monoclinic hafnium(IV) oxide [P21/c], H-Zr pair (H(i)–Zr(Hf)), charge -1, C1 symmetry, local vibrational mode: the 3rd highest of 3 by RPBE at r2SCAN's lattice -> harmonic wavenumber 956 cm-1